{"formula": "the gas-phase ion-pair formation e⁻ + SiMe2(NHtBu) → SiMe(NHtBu)⁺ + CH3⁻ + e⁻", "xc": "B2GP-PLYP-D3(BJ)//ωB97X-D3(BJ)", "remark": "not checked against measurements", "thermochemical threshold at 0 K [eV]": 9.42}
{"formula": "the gas-phase dissociative electron attachment e⁻ + GaF3(C2H4) → GaF3⁻ + C2H4", "xc": "r2SCAN-D4//ωB97X-D3(BJ)", "remark": "not checked against measurements", "thermochemical threshold at 0 K [eV]": -1.17}
{"formula": "gas-phase dissociative electron attachment e⁻ + MgH(OiPr) → Mg(OiPr) + H⁻", "xc": "ωB97M-V//ωB97X-D3(BJ)", "remark": "not checked against measurements", "thermochemical threshold at 0 K [eV]": 2.31}
{"formula": "the gas-phase dissociative ionization e⁻ + Mo(NtBu)H → Mo(NtBu) + H⁺ + 2 e⁻", "xc": "PBE0-D3(BJ)//ωB97X-D3(BJ)", "remark": "not checked against measurements; a ground state's spin is unsure", "thermochemical threshold at 0 K [eV]": 16.81}
{"formula": "gas-phase TiF3⁺ production via e⁻ + TiF3(NH3) → TiF3⁺ + NH3 + 2e⁻", "xc": "r2SCAN-D4//ωB97X-D3(BJ)", "remark": "not checked against measurements", "thermochemical threshold at 0 K [eV]": 9.90}
{"formula": "electron-induced ion-pair dissociation of gaseous CF2BrCF2Br into CF2Br⁺ and CF2Br⁻", "case": "parent molecule: 1,2-dibromotetrafluoroethane", "xc": "ωB97M-V//ωB97X-D3(BJ)", "remark": "not checked against measurements", "thermochemical threshold at 0 K [eV]": 9.72}
{"formula": "appearance of O⁺ from gaseous ZrOI under electron impact (co-products: ZrI + 2 e⁻)", "xc": "ωB97M-V//ωB97X-D3(BJ)", "remark": "not checked against measurements; a ground state's spin is unsure", "thermochemical threshold at 0 K [eV]": 21.57}
{"formula": "gas-phase dissociative ionization e⁻ + Ru(allyl)I(CO)2 → RuI(CO)2 + allyl⁺ + 2 e⁻", "xc": "PBE0-D3(BJ)//ωB97X-D3(BJ)", "remark": "not checked against measurements", "thermochemical threshold at 0 K [eV]": 10.56}
{"formula": "gas-phase dissociative ionization e⁻ + BCl3(OMe2) → BCl2(OMe2)⁺ + Cl + 2 e⁻", "xc": "B2GP-PLYP-D3(BJ)//ωB97X-D3(BJ)", "remark": "not checked against measurements", "thermochemical threshold at 0 K [eV]": 10.01}
{"formula": "Cl⁻ + WClBr⁺ ion-pair channel of gas-phase WCl2Br under electron impact", "xc": "CCSD(T)//ωB97X-D3(BJ)", "remark": "not checked against measurements", "thermochemical threshold at 0 K [eV]": 8.75}
{"formula": "electron-impact production of O⁺ from gaseous SiO with neutral Si and 2 free electrons in the final state", "xc": "r2SCAN-D4//ωB97X-D3(BJ)", "remark": "not checked against measurements", "thermochemical threshold at 0 K [eV]": 21.73}
{"formula": "gas-phase reaction e + CF3CH2CF3 → CF3CHCF3⁺ + H + 2e with rearrangement of the fragment ion", "case": "parent molecule: 1,1,1,3,3,3-hexafluoropropane", "xc": "r2SCAN-D4//ωB97X-D3(BJ)", "thermochemical threshold at 0 K [eV]": 13.62}